Computed values

MACE-MPA-0 (machine-learned potential) predicts that the yttrium gallium selenide YGaSe<sub>2</sub> (R3m) has an incompressibility of 31 GPa.
r2SCAN predicts that Mg2Zn3O5 (C2) has an incompressibility of 139 GPa.